A substitutional rhodium atom (Rh_{C}) in cubic diamond (C) was studied in DD-RSH-CAM, where its r_min(Rh–C), charge state q = +1 equals 1.80 Å, its rhodium displacement from the lattice site in the +1 charge state equals 0.02 Å, its r_min(Rh–C), charge state q = 0 equals 1.81 Å, its rhodium displacement from the lattice site in the 0 charge state equals 0.11 Å, its r_min(Rh–C), charge state q = -1 equals 1.80 Å and its rhodium displacement from the lattice site in the -1 charge state equals 0.25 Å.